the gas-phase oxidative addition RhCp + H2S → RhHCp(SH) was studied in ωB97X-D3(BJ), where its Hirshfeld charge on the Rh in the first reactant equals 0.23 e, its S-H distance (reacting bond in the second reactant) equals 1.34 Å, its S-H Mayer bond order (reacting bond in the second reactant) equals 0.99 and its Hirshfeld charge on the S in the second reactant equals -0.13 e.